When the reaction La-O + HCl → La-Cl + H-O of one molecule with one La-O bond in La$_2$Si$_2$O$_7$ in non-crystalline form (at one 2.16 Å bond picked for a low product, with the attacked La bonded to 6 O, and the leaving O to 3 La at angles of 127° and 138° to the bond, before the molecule comes) is calculated with r2SCAN+rVV10 (remark: a learned potential made the glass), the Bader charge on the attacked La atom is 2.17 e and the leaving O Bader charge is -1.31 e.